Simulation summary

product complex of the gas-phase reaction Hf(N(CH3)2)3Cp + cyclo[NHSiH2NHSiH2] → Hf(cyclo[NSiH2NHSiH2])(N(CH3)2)2Cp + HN(CH3)2, singlet; second reactant: a molecular model of a silazane ring of two Si; surface modeled: silicon nitride; ωB97X-D3(BJ) (remark: a structure keeps a stray imaginary mode); entropy minus the summed entropies of the isolated reactants, all at 1 bar and 298 K -227.6 J/(mol K)
reactant complex of the gas-phase abstraction Cu(iPr-amd) + CH3 → Cu(CH3CH(CH2)NC(CH3)NCH(CH3)CH3) + CH4, doublet; iPr-amd: N,N'-diisopropylacetamidinate; ωB97X-D3(BJ); entropy minus the summed entropies of the isolated reactants, all at 1 bar and 298 K -142.4 J/(mol K); length of the additional Cu-C bond between the two reactants 1.92 angstrom; Cu-C MBO (additional reactant–reactant bond) 1.03; Hirshfeld partial charge summed over the first reactant's atoms 0.29 e; Nα − Nβ on the first reactant fragment 0.86